{"compound": "BeSeTeZn", "space_group": "P3m1, No. 156", "method": "WC", "ΔE_f [eV atom⁻¹]": -0.3}
{"compound": "GeO₈Si₂Sn", "space_group": "Cmm2, No. 35", "method": "GGA-PBEsol", "ΔE_f [eV atom⁻¹]": -2.2}
{"compound": "CNVW", "space_group": "Pmn2₁, No. 31", "method": "GGA-PBE", "remark": "doubtful: it includes the strain energy of another functional's geometry", "ΔE_f [eV atom⁻¹]": -0.6}
{"compound": "AgIn", "space_group": "R3̄m, No. 166", "method": "r²SCAN+rVV10", "ΔE_f [eV atom⁻¹]": 0.0}